First-principles data

CsVS₂O₈ [P3̄, trigonal], neutral vanadium-on-S antisite defect, 36-atom cell, chemical potentials of the pure elements by PBEsol -> defect formation energy -3.6 eV
hafnium tin nitride Hf₃SnN₂ [P6₃/mmc, hexagonal], neutral point defect v_Sn, 36-atom cell, chemical potentials of the pure elements by r2SCAN -> defect formation energy 1.9 eV
ZrNbN2 [P63mc], neutral Zr-on-Nb antisite, 32-atom cell, from the pure elements by PET-MAD-S 1.6 (machine-learned potential) -> defect formation energy -1.5 eV
intermetallic CoAl₅ [I4/mcm, tetragonal], neutral point defect v_Co, aluminum-rich, 24 atoms/cell by PBEsol -> defect formation energy 1.2 eV
platinum bismuth antimonide PtBiSb [P2₁3, cubic], neutral point defect Bi_Pt, 24-atom cell, chemical potentials of the pure elements by PET-MAD-S 1.6 (machine-learned potential) -> defect formation energy 2.7 eV
beryllium zinc selenide BeZnSe₂ [P4̄m2, tetragonal], neutral point defect Be_Zn, 32-atom cell, chemical potentials of the pure elements by SevenNet-l3i5 (machine-learned potential) -> defect formation energy -0.1 eV
intermetallic Sc₃PtGa₂Al₃ [P6̄2m, hexagonal], neutral point defect Alᵢ, 27-atom cell, chemical potentials of the pure elements by rMS-RPBEl (remark: doubtful: it includes the strain energy of another functional's geometry) -> defect formation energy 4.1 eV
Cu3Au-type ScIr₃, neutral point defect v_Ir, scandium-rich, 32 atoms/cell by PBEsol -> defect formation energy 1.5 eV
potassium barium thallium iodide KBa₂TlI₆ [R3, rhombohedral], neutral point defect v_I (site 1 of 2), 30-atom cell, chemical potentials of the pure elements by r²SCAN+D3(BJ) (remark: doubtful: it includes the strain energy of another functional's geometry) -> defect formation energy 3.9 eV
Ta₂W₃S₉Se [R3m, rhombohedral], neutral point defect v_W (site 1 of 3), 45-atom cell, chemical potentials of the pure elements by BEEF-vdW (remark: doubtful: it includes the strain energy of another functional's geometry) -> defect formation energy 4.8 eV
strontium silver selenide SrAg₅Se₄ [Immm, orthorhombic], neutral point defect v_Se (4-fold site), 30-atom cell, chemical potentials of the pure elements by r2SCAN (remark: doubtful: it includes the strain energy of another functional's geometry) -> defect formation energy 1.2 eV
cadmium zinc oxide CdZn₅O₆ [C222, orthorhombic], neutral point defect v_Zn (site 2 of 3), 24-atom cell, chemical potentials of the pure elements by MACE-MPA-0 (machine-learned potential) -> defect formation energy 4.9 eV
K₂HSBr [P2₁/m, monoclinic], neutral point defect v_S, 40-atom cell, chemical potentials of the pure elements by PBEsol -> defect formation energy 2.2 eV
SnTe [P-3m1], neutral Sn vacancy, 36-atom cell, Te-rich by PBEsol -> defect formation energy -0.5 eV
Ba2TiSnO6 [Amm2], neutral Cu interstitial, 30-atom cell, from the pure elements by PBEsol -> defect formation energy 4.6 eV
ordered Mg₂.₅Zn₀.₅In [C2/m, monoclinic], neutral point defect v_Zn, 32-atom cell, chemical potentials of the pure elements by LDA (remark: doubtful: it includes the strain energy of another functional's geometry) -> defect formation energy 0.8 eV
magnesium cadmium zinc oxide Mg₃CdZn₃O₇ [R3m, rhombohedral], neutral point defect Mg_Zn (site 1 of 3), 42-atom cell, chemical potentials of the pure elements by r2SCAN -> defect formation energy -2.4 eV
Ga₂AlBP₄ [P3m1, trigonal], neutral point defect P_Al, 32-atom cell, chemical potentials of the pure elements by r²SCAN+rVV10 (remark: doubtful) -> defect formation energy 2.9 eV
Cs2TcCl4I2 [I4/mmm], neutral Tc vacancy, 36-atom cell, from the pure elements by PBEsol -> defect formation energy 3.0 eV
intermetallic TaNbWMo [F4̄3m, cubic], neutral point defect v_Mo, 32-atom cell, chemical potentials of the pure elements by PBEsol -> defect formation energy 3.3 eV
intermetallic Ba₃Ir₄In₄ [I4̄2m, tetragonal], neutral point defect Nᵢ, 33-atom cell, chemical potentials of the pure elements by BEEF-vdW (remark: doubtful: it includes the strain energy of another functional's geometry) -> defect formation energy 0.7 eV
CsNiC₂N₂Br [I4/mmm, tetragonal], neutral point defect C_N, 28-atom cell, chemical potentials of the pure elements by BEEF-vdW -> defect formation energy 3.1 eV
cadmium zinc tin oxide Cd₃ZnSn₂O₈ [Imm2, orthorhombic], neutral point defect Zn_Cd (4-fold site), 28-atom cell, chemical potentials of the pure elements by MACE-MPA-0 (machine-learned potential) -> defect formation energy -0.4 eV
zinc arsenide ZnAs₂ [I4₁22, tetragonal], neutral point defect v_As, arsenic-rich, 24 atoms/cell by WC -> defect formation energy 1.7 eV
In₂GaAsSb₂ [P4̄m2, tetragonal], neutral point defect In_Ga, 24-atom cell, chemical potentials of the pure elements by BEEF-vdW (remark: doubtful: it includes the strain energy of another functional's geometry) -> defect formation energy 0.4 eV
yttrium scandium aluminum nitride YSc₄AlN₆ [Pm, monoclinic], neutral point defect v_N (next to 6 Sc), 24-atom cell, chemical potentials of the pure elements by HSE06 (remark: doubtful: it includes the strain energy of another functional's geometry) -> defect formation energy 4.1 eV
vanadium niobium oxide VNbO₄ [Cm, monoclinic], neutral vanadium-on-Nb antisite defect (site 2 of 2), 36-atom cell, chemical potentials of the pure elements by HSE06 (remark: doubtful: it includes the strain energy of another functional's geometry) -> defect formation energy 0.1 eV
cobalt selenide Co₉Se₈ [I4/mmm, tetragonal], neutral point defect v_Se (5-fold site), cobalt-rich, 34 atoms/cell by PBEsol -> defect formation energy 4.3 eV
WMo₃Se₄Te₄ [Pmm2, orthorhombic], neutral point defect v_Se (next to 3 Mo), 24-atom cell, chemical potentials of the pure elements by HSE06 (remark: doubtful: it includes the strain energy of another functional's geometry) -> defect formation energy 3.2 eV
Y2TiPt3Al4 [P-4m2], neutral Al vacancy (site 3 of 3), 30-atom cell, from the pure elements by PBEsol -> defect formation energy 1.0 eV
NiAu4Cu2 [I4/mmm], neutral Au-on-Ni antisite, 28-atom cell, from the pure elements by vdW-DF-cx (remark: doubtful: it includes the strain energy of another functional's geometry) -> defect formation energy 0.3 eV
yttrium palladium zinc silicide Y₃PdZn₃Si₂ [P31m, trigonal], neutral point defect v_Y, 27-atom cell, chemical potentials of the pure elements by MS-PBEl (remark: doubtful: it includes the strain energy of another functional's geometry) -> defect formation energy 3.8 eV